Simulation summary

## wurtzite aluminum nitride, nearest-neighbor Si_Al–v_N pair, total magnetic moment 1 μB for q = -1 and 0 μB for q = -2, metastable configuration at q = -2
HSE06 + one-dimensional multiphonon theory results
remark: one charge is never the lowest (negative U); depends on where the coupling is taken; such values missed their lab check badly, and real capture can be far faster
direct non-radiative multiphonon capture cross-section for electrons at 300 K, defect initially in charge state -1: 1e-20 cm²
direct non-radiative multiphonon capture cross-section for electrons at 150 K, defect initially in charge state -1: 2e-21 cm²
direct non-radiative multiphonon capture cross-section for electrons at 450 K, defect initially in charge state -1: 2.4e-20 cm²
Cn (300 K, direct multiphonon capture, defect charge q = -1 before capture): 2.2e-13 cm³/s
activation energy of the electron capture cross-section near 300 K, charge state -1: 0.06 eV

## MoO2(acac)2* → MoO(acac)2* + O* on the Mo(110) surface carrying 24.0 adsorbed B per nm², 1.75 nm² cell, acac: acetylacetonate
RPBE//rev-vdW-DF2 results
remark: the barrier may be too high, as the path starts above the reactants' lowest state; the search may have missed a lower arrangement of the layer; it binds differently on the clean surface
transition-state energy relative to that on the clean surface, both referenced to the gas phase: 2.59 eV

## reaction Ir(EtCp)(chd)* → Ir(cyclo[CH2CHCHCHCHCH])(EtCp)* + H* on Ir(111) precovered with 3.7 NH per nm², 1.61 nm² cell, chd: 1,3-cyclohexadiene
RPBE//rev-vdW-DF2 results
remark: the layer has a lower arrangement that the search missed; the search may have missed a lower arrangement of the layer; any barrier to entering the layer is left out
transition-state energy relative to the gas-phase reactant: 1.54 eV

## pristine Co(0001), C atom (bonded to 3 H and C) of intact adsorbed EtCOOH, 1.19 nm⁻² coverage
RPBE ΔSCF on r2SCAN+rVV10 geometries results
remark: not checked against measurements; the hole is probably overscreened in this small cell
ΔBE (C 1s, adsorbate-free surface WF added) vs. C bonded to 3 H and C in EtCOOH gas: -0.70 eV